Calculated properties

Compound	Space group	Case	Theory	Remark	Result
S8SnVW2	Cm	chromium substituting for tungsten (site 1 of 2), 1 in 4	r2SCAN+rVV10	-	density of states within about 0.4 eV of the Fermi energy 0.401 states/eV per atom; spin polarization near the Fermi level -9.13 %; total spin moment ms of the cell 2.878 μB; max. atomic spin moment ms 2.440 μB
Ir2PdTi3	P4/mmm	(101) slab, 11.1 Å film	PBEsol	-	specific surface energy 2.54 J/m2
calcium wolframate	I41/amd	(100) slab, 11.0 Å film	r2SCAN+rVV10	-	electron affinity χ 3.12 eV
C3Nb2Y2	C2/m	(110) slab, 9.7 Å film	PBEsol	-	work function Φ 2.52 eV
Ba2TaS2Se2	I4/mmm	-	r2SCAN	-	theoretical band gap 0.00 eV
Ru4ScZr5	P4/mmm	-	r2SCAN	-	V/N 18.5 Å^3/atom
AlAs2Ga3Sb2	C2	neutral gallium-on-aluminum antisite, 32-atom cell, from the pure elements	HSE06	doubtful: it includes the strain energy of another functional's geometry	formation energy E_f 0.18 eV
CHf4N4Nb	R3m	neutral hafnium vacancy (site 2 of 4), 30-atom cell, from the pure elements	r2SCAN+SOC	doubtful: it includes the strain energy of another functional's geometry	formation energy E_f 3.28 eV
PbSSnTe	Cm	(010) slab, 10.7 Å film	r2SCAN+rVV10	-	specific surface energy 0.45 J/m2
Au6BiSn2	C2/c	-	r2SCAN	-	density of states within about 0.4 eV of the Fermi energy 0.346 states/eV per atom
Ag3Al2Sr	P6/mmm	-	HSE06	-	density of states within about 0.4 eV of the Fermi energy 0.399 states/eV per atom
UCoAs2	P4/nmm	-	LDA+SOC	doubtful	theoretical band gap 0.00 eV